triclinic La3RuAg (P-1) | DFT-r2SCAN | atomic volume 29 Å³/atom
tetragonal Fe2VAl (P4/mmm) | DFT-r2SCAN | atomic volume 11 Å³/atom